With HSE06 hybrid DFT, we obtain for BaSr3Ni4Si4 (I4mm) (+0.75% biaxial strain in the (100) plane) a calculated band gap of 0.00 eV.
With DFT (PBEsol), we obtain for LiCa2SbO (P4/mmm) a lowest optical phonon at the zone centre (negative if imaginary) of 116.2 cm⁻¹, a mean lattice thermal conductivity at 300 K of 3.734 W/(m K), a lattice thermal conductivity across the c axis at 300 K of 4.099 W/(m K), a lattice thermal conductivity along the c axis at 300 K of 3.006 W/(m K) and a mean lattice thermal conductivity at 300 K with a single isotope of each element of 3.766 W/(m K).
With PBEsol0, we obtain for Cd4SSe3 (P-43m) a calculated smallest direct gap of 2.079 eV.
Calculations on ZrZnO3 (Pnma) with revTPSS yield a calculated band gap of 3.16 eV.
With DFT (PBEsol), we obtain for In4AlPBi4 (I-4m2) an elastic constant C33 of 56.59 GPa, an elastic constant C44 of 21.76 GPa, a Poisson's ratio (Hill average) of 0.320, a longitudinal speed of sound in a polycrystal of 3.110 km/s, a transverse speed of sound in a polycrystal of 1.600 km/s and an elastic Debye temperature of 164.8 K.
Calculations on Hg8SeTe7 (P3m1) with r2SCAN meta-GGA yield a volume of 34.8 Å³/atom.
With rVV10, we obtain for Ta2PtS3Se3 (P3m1) a bulk modulus of 44 GPa.
Calculations on PbGeO4 (I-4m2) with DFT (PBEsol) yield a bulk modulus of 135 GPa.
Calculations on Mo2Se3Te (P-6m2) with rVV10 yield a formation energy of -0.47 eV/atom.
With DFT (PBEsol), we obtain for MoZrSi (P-62m) an elastic constant C33 of 252.1 GPa, an elastic constant C44 of 113.2 GPa, a Poisson's ratio (Hill average) of 0.291, a longitudinal speed of sound in a polycrystal of 6.542 km/s, a transverse speed of sound in a polycrystal of 3.550 km/s and an elastic Debye temperature of 463.8 K.
With r2SCAN meta-GGA, we obtain for Bi3Sn2Ag (Cc) a calculated band gap of 0.00 eV.
Calculations on AlCuMg2Se4 (I-42m) (+1.5% biaxial strain in the (100) plane) with HSE06 hybrid DFT yield a lowest optical phonon at the zone centre (negative if imaginary) of 67.92 cm⁻¹.
With HSE06 hybrid DFT, we obtain for Cd2BaS3 (Immm) (on the lattice of BaSr2S3) (remark: without LO-TO splitting) a highest zone-center phonon frequency of 213 cm-1.
Calculations on Co3LaB2 (P6/mmm) with r2SCAN meta-GGA yield a volume of 11.3 Å³/atom.
Calculations on Al5As4Sb (R3m) (on the lattice of Ga5As4Sb) with HSE06 hybrid DFT yield a calculated smallest direct gap of 1.592 eV.
With DFT (PBEsol), we obtain for HfYN2 (R-3m) a lowest optical phonon at the zone centre (negative if imaginary) of 141.5 cm⁻¹, a resistivity from phonons at 300 K (in the basal plane) of 11.15 μΩ cm, a resistivity from phonons at 300 K (along c) of 10.02 μΩ cm, an electron-phonon coupling constant λ of 0.400 and an electrons' mean free path at 300 K of 11.15 nm.